Calculated properties

At the HSE06 hybrid DFT level, the (110) Ag2 Ta3 surface [I4/mmm] (t_film = 9.5 Å) shows a WF of 4.64 eV.